Calculated properties

We ran DFT (PBEsol) on CsFeI3 in P63/mmc, no. 194 (ferromagnetic configuration) and found that its formation energy per atom is -0.9 eV/atom.

As measured, Ba3Al2O6 (Pa-3) has a formation enthalpy of -845.58 kcal/mol, or -3.3334 eV/atom (298 K). We ran MACE-MPA-0 (machine-learned potential) on Ba3Al2O6 in I4/mmm, no. 139 and found that its formation energy per atom is -2.9 eV/atom.

We ran DFT-LDA on WMo3S2Se6 in P3m1, no. 156 (remark: doubtful: it includes the strain energy of another functional's geometry) and found that its formation energy per atom is -0.8 eV/atom.

We ran r2SCAN meta-GGA on EuNi4Sb2 in R-3m, no. 166 and found that its formation energy per atom is -0.4 eV/atom.

We ran WC on Ba3NaMg4 in P4/mmm (remark: doubtful: it includes the strain energy of another functional's geometry) and found that its formation energy per atom is 0.0 eV/atom.

We ran SevenNet-l3i5 (machine-learned potential) on GdCdGa in P63/mmc and found that its formation energy per atom is -0.5 eV/atom.

We ran MACE-MPA-0 (machine-learned potential) on SrHg2Ga2 in P4/nmm and found that its formation energy per atom is -0.3 eV/atom.

We ran mBEEF on AlBiS in Pnma, no. 62 (remark: doubtful: it includes the strain energy of another functional's geometry) and found that its formation energy per atom is -0.6 eV/atom.

We ran r2SCAN+SOC on Au8Zn2Cd in C2/m, no. 12 (remark: doubtful: it includes the strain energy of another functional's geometry) and found that its formation energy per atom is -0.2 eV/atom.

When InMnGaH6 in P312, no. 149 is calculated with MS2, the formation energy per atom is 0.2 eV/atom.

We ran TM on Pb2ZnSnS4 in R-3m, no. 166 (remark: doubtful: it includes the strain energy of another functional's geometry) and found that its formation energy per atom is -0.5 eV/atom.

When K4AuI2Cl in P-1, no. 2 is calculated with WC (remark: doubtful: it includes the strain energy of another functional's geometry), the formation energy per atom is -1.4 eV/atom.

When Hf3TaSiGe in Aem2, no. 39 is calculated with PET-OMat-S (machine-learned potential), the formation energy per atom is -0.6 eV/atom.

When Mg3Si2GeP6 in C2, no. 5 is calculated with r2SCAN meta-GGA, the formation energy per atom is -0.4 eV/atom.

In experiments on Al2Te3 (phase not stated), the formation enthalpy is -78 kcal/mol (298 K, combustion microbomb calorimetry). When dialuminum tritelluride in I41md, no. 109 is calculated with PET-OMat-S (machine-learned potential), the formation energy per atom is -0.4 eV/atom.

We ran PET-OMat-S (machine-learned potential) on MnCr4Al in F-43m and found that its formation energy per atom is 0.1 eV/atom.